Within PBEsol ΔSCF on r2SCAN+rVV10 geometries, an Al atom (in AlBr2; bonded to 2 Br, and to 3 N of the surface) of the adsorbed product of the step N-H* + AlBr3 → N-AlBr2* + HBr on AlN(10-10), with one NH2 on each top Al and one H on each top N (coverage 1.08 per nm²) (remark: its lab check passed, but had no case like this; the product may have lower forms) is found to have an Al 2p3/2 relative binding energy (substrate line set to zero) of 1.17 eV.
Within scalar-relativistic Hartree-Fock, a pair of neutral Y and Os atoms in vacuum (lowest electronic state found, head-on collision, vs. center-of-mass energy) (remark: not checked against measurements; lacks spin-orbit coupling, which matters here) is found to have a minimum internuclear distance at a collision energy of 3 eV of 1.878 Å, a minimum internuclear distance at a collision energy of 10 eV of 1.634 Å, a minimum internuclear distance at a collision energy of 30 eV of 1.417 Å and a minimum internuclear distance at a collision energy of 100 eV of 1.171 Å.
Within PBE0-D3(BJ)//ωB97X-D3(BJ), gaseous SiClBr2 (name: dibromochlorosilyl radical) (remark: not checked against measurements) is found to have a first vertical ionization energy of 8.87 eV, an EA_vert of 1.99 eV, an adiabatic electron affinity (AEA) of 2.93 eV and a vertical detachment energy (VDE) of the anion of 3.67 eV.
Within transition-state theory on optB88-vdW//r2SCAN+rVV10, HfCl4 adsorbed on a full inhibitor layer of methanesulfonic acid (bound by MeSO3H → CH3SO3* + ½ H2; 5.4 per nm²) on clean Cu(111) surface (simulation cell cross-section 1.48 nm²) (remark: not checked against measurements; the reference layer relaxed to a lower form; with estimated vibrations) is found to have an Arrhenius activation energy for molecular desorption (250 °C) of 1.01 eV, a log10 of the rate constant for non-dissociative desorption in s⁻¹ at 150 °C of 3.9, a log10 of the rate constant for non-dissociative desorption in s⁻¹ at 250 °C of 6.2 and a log10 of the rate constant for non-dissociative desorption in s⁻¹ at 350 °C of 7.8.
a single Ir adatom on W(110) under 3% of biaxial compression was studied in transition-state theory on RPBE with r2SCAN+rVV10's prefactor (remark: not checked against measurements), where its hopping rate per path in the easiest direction at 25 °C equals 0.0014 s⁻¹, its hopping rate per path in the easiest direction at 100 °C equals 1.4 s⁻¹, its hopping rate per path in the easiest direction at 250 °C equals 3900 s⁻¹ and its hopping rate per path in the easiest direction at 400 °C equals 310000 s⁻¹.
Os on Hf's site in monoclinic HfO2 (space group P21/c) (net spin 0 μB at charge -2 and 1 μB at charge -3) was studied in HSE (remark: a lower electronic state was found; one charge is never the lowest (negative U); one vibration describes it poorly; from an extrapolated curve; such values missed their lab check), where its S (q = -3, from the q = -2 geometry) equals 140.
Butyl(dimethylamino)dimethylsilane adsorbed on a-SiO2 (4.1 OH/nm²) (simulation cell cross-section 1.45 nm²) was studied in optB88-vdW//r2SCAN+rVV10 (remark: not checked against measurements; one patch of a glass that a learned potential made; the slab has a lower form), where its energy of molecular adsorption, with negative values meaning bound equals -1.47 eV.
the dipolar dissociation (DD) channel e⁻ + SeHCl → Cl⁻ + [SeH]⁺ + e⁻ (gas phase) was studied in ωB97M-V//ωB97X-D3(BJ) (remark: not checked against measurements), where its thermochemical threshold at 0 K equals 8.68 eV.
Within RPBE, a single Ru atom adsorbed on Co(0001) (remark: the same calculation in r2SCAN+rVV10 missed its lab check on barriers) is found to have an adatom migration barrier for hopping in the most favorable direction of 0.117 eV.
A surface Mo atom (bonded to O and 10 Mo, and to C of the adsorbate; 1.1 Å below the adsorbate-free surface's top heavy atom) beside intact adsorbed MeCHO on Mo(110) surface with a 1/2 ML (2×1) oxygen overlayer in threefold sites (surface concentration Γ = 0.89 nm⁻²) was studied in PBEsol ΔSCF on r2SCAN+rVV10 geometries, where its binding energy of the Mo 3d5/2 photoemission line (zero at the Fermi level, calibrated using one measured line) equals 228.10 eV and its Mo 3d5/2 relative binding energy (substrate line set to zero) equals 0.21 eV.
Within optB88-vdW//rev-vdW-DF2, *AlFI3 → *AlFI2 + *I on Al3Ti(110) (Al-terminated) (remark: this method puts whole depositions too far uphill) is found to have an energy of reaction with all species adsorbed separately of -0.74 eV.
Within HSE06 on r2SCAN geometries, an interstitial Zn atom in a-SiO2 with an OH:Si ratio of 1:6 (mean over the most stable site of each cell) (remark: not checked against measurements; the glass is a bond-switching model) is found to have an E(2+/0) - E_VBM of 3.40 eV.